First-principles data

PBEsol ΔSCF on r2SCAN geometries predicts that a copper substitutional on zinc neighboring a zinc self-interstitial in wurtzite ZnO (charge +1, atom: O with 1 Cu at 1.84 Å and 4 Zn at 2.03 to 2.24 Å, 1.8 Å from the defect) (remark: such values missed their lab check) has an O 1s core-level binding energy shift from the defect-free crystal of 0.86 eV. r2SCAN gives Ge (Fd-3m) with C on 3.12% of the Ge sites (1.4×10²¹ cm⁻³) (periodic array of neutral dopants, at the undoped r2SCAN lattice) (remark: not checked against measurements) a calculated bandgap variation arising from impurity-induced lattice strain alone of 0.118 eV. PBEsol predicts that cubic La3Pt3Bi4 (space group I-43d) (r2SCAN-optimized geometry) (remark: without dispersion, so weakly bound layers or chains may lie too far apart) has a ρ₀λ product (constant mean free path approximation) of 39.2 ×10⁻¹⁶ Ω m². PBEsol predicts that tetragonal Zr2Cu (space group I4/mmm) (r2SCAN-optimized geometry) (remark: the lattice has imaginary phonons at 295 K in one or more functionals) has a ρλ along the a axis at constant λ of 13.2 ×10⁻¹⁶ Ω m², a product of bulk resistivity and electron mean free path for current along c, with constant mean free path of 19.8 ×10⁻¹⁶ Ω m² and a constant-mean-free-path ρλ (harmonic mean over the three principal axes) of 14.9 ×10⁻¹⁶ Ω m². ωB97M-V//ωB97X-D3(BJ) gives gaseous RuS3 (name: ruthenium trisulfide) a 2S+1 (ground state) of 1. r2SCAN predicts that an O atom (bonded to 1 Ga and 2 Zn; 3.88 Å from the defect) at an O vacancy holding one H (charge +1; as H on metal; the missing O was bonded to 1 Ga and 3 Zn; nearest metals Ga at 1.8 Å, Zn at 1.9 Å, Zn at 2.9 Å, Zn at 3.1 Å and Ga at 3.3 Å) in non-crystalline InGaZnO4 formed by cooling at 3 kelvin per picosecond (remark: not checked against measurements; a learned potential made the glass; includes a lasting rearrangement of the glass; without the cell's charged background, about 0.2 eV higher per unit of positive charge; with the core hole its sign may differ) has an initial-state O 1s core-level binding energy shift relative to the O average in the defect-free film of -0.05 eV and an initial-state O 1s core-level binding energy shift relative to the same atom in the defect-free structure of 0.01 eV. harmonic transition-state theory on optB88-vdW//rev-vdW-DF2 predicts that the reaction C2H2* + O* → CHC* + OH* on Ni(111) (remark: the same calculation in rev-vdW-DF2 missed its lab check on barriers) has a lg(kf/s⁻¹) at 200 °C, site-normalised, unit coverages of -2.4, a lg(kf/s⁻¹) at 300 °C, site-normalised, unit coverages of 0.4, a lg(kf/s⁻¹) at 400 °C, site-normalised, unit coverages of 2.4 and a log10 of the reverse rate constant in s⁻¹ at 300 °C, per site at unit coverages of 4.5. r2SCAN gives C-doped Σ5 (210)[001] symmetric tilt grain boundary in fcc Cu (1.17 solutes per nm² of boundary) (remark: this method missed its lab check) a strongest-binding-site segregation energy, relative to the most stable site in bulk Cu (negative if bound) of -0.82 eV.